[r²SCAN+rVV10] clean AlN(10-10), surface N atom (bonded to 2 Al, and to C of the adsorbate; 0.1 Å above the adsorbate-free surface's top heavy atom) beside intact adsorbed W(CO)6, θ = 1.08 nm⁻² (remark: at best metastable, as a reacted form is lower; a bond of the surface opens): N-Al bond length (min) = 1.86 Å, maximum bond distance r_max(N–Al) = 1.88 Å, nitrogen–carbon bond distance to the adsorbate = 1.35 Å